{"compound": "Fe2Co2Ni", "space_group": "I4mm", "system": "(100) surface, 4.9 Å film", "method": "r2SCAN meta-GGA", "surface energy [J/m²]": 2.5}
{"compound": "Sc2ZrN3", "space_group": "P-3m1", "system": "Ti substituting for Zr, 1 in 4", "method": "r2SCAN+SOC", "electronic density of states near the Fermi level (within about 0.4 eV) [states/eV per atom]": 0.193}
{"compound": "hexagonal PtAu3", "space_group": "P-6m2", "method": "DFT (PBEsol)", "mean atomic volume [A^3/atom]": 16}
{"compound": "triclinic CoNiPt2", "space_group": "P-1", "method": "r2SCAN meta-GGA", "mean atomic volume [A^3/atom]": 13}